Simulation summary

An S atom (bonded to 3 Ru of the surface) of reacted H2S (split into S (on Ru) and 2 × H (on Ru)) on bare Ru(0001) (coverage 0.99 per nm²) was studied in r²SCAN ΔSCF on r²SCAN+rVV10 geometries (remark: not checked against measurements; other products may be lower), where its XPS chemical shift of S 2p3/2 vs. S bonded to 2 H in H2S(g) (adsorbate-free surface work function added) equals -3.72 eV, its initial-state (IS) shift of the S 2p3/2 core-electron binding energy from that of S attached to 2 H in gaseous H2S, corrected by adding the adsorbate-free surface's work function equals 0.94 eV and its core-hole screening part of ΔEB(S 2p3/2) relative to S coordinated by 2 H in H2S(g), with the adsorbate-free work function Φ added equals -4.66 eV.